Computed values

GGA-PBE run on TiS (space group Pm-3m) finished: E_form = -1.1 eV/atom; vs experimental value: TiS (P63/mmc): formation enthalpy -63.4 kcal/mol (298 K)
r2SCAN+U run on ZnFe3O6 (space group R-3) finished: E_form = -1.5 eV/atom
GGA-PBE run on Cs2CuF6 (space group Fm-3m) finished: E_form = -2.0 eV/atom
r²SCAN run on Lu3O4Cl (space group P4/mmm) finished: E_form = -3.5 eV/atom
HSE run on In2ThF6 (space group P1) finished: E_form = -3.1 eV/atom
r2SCAN+rVV10 run on K2FeScO4 (space group I-4) finished: E_form = -2.4 eV/atom
r2SCAN+rVV10 run on Mg3Fe2O4(OH)4 (space group P-3m1) finished: E_form = -1.9 eV/atom
r²SCAN run on Mg2CdWO6 (space group R3) finished: E_form = -2.4 eV/atom
r2SCAN+rVV10 run on poitevinite (CuSO4·H2O) finished: E_form = -1.2 eV/atom; vs experimental value: formation enthalpy -1085.8 kJ/mol for CuSO4(H2O)
r2SCAN+rVV10 run on EuPO3 (space group P-3m1) finished: E_form = -2.8 eV/atom
HSE run on Lu2AuO2F3 (space group C2/m) finished: E_form = -3.2 eV/atom
r²SCAN run on Ti4H3 (space group P42/mmc) finished: E_form = -0.3 eV/atom